Calculated properties

When the ligand transfer F* + ZrCl4 → Cl* + ZrFCl3, which hands Cl to a top Si atom (originally bonded to 3 O and 1 F) on F-covered α-cristobalite SiO2(101), 4.9 F per nm² (1.63 nm^2 surface supercell) is calculated with transition-state theory on HSE06-D3(BJ)//r²SCAN+rVV10 (remark: r2SCAN+rVV10 missed its lab check on barriers; a higher saddle may lie on the way), the log10 of the pseudo-first-order rate constant in s⁻¹ per free site, from the gas at 1 Torr and 150 °C is -6.7, the log10 of the pseudo-first-order rate constant in s⁻¹ per free site, from the gas at 1 Torr and 250 °C is -5.4, the log10 of the pseudo-first-order rate constant in s⁻¹ per free site, from the gas at 1 Torr and 350 °C is -4.5, the log10 of the surface reaction rate constant in s⁻¹ at 150 °C, from the adsorbed state is -0.6, the log10 of the surface reaction rate constant in s⁻¹ at 250 °C, from the adsorbed state is 1.7 and the log10 of the surface reaction rate constant in s⁻¹ at 350 °C, from the adsorbed state is 3.3.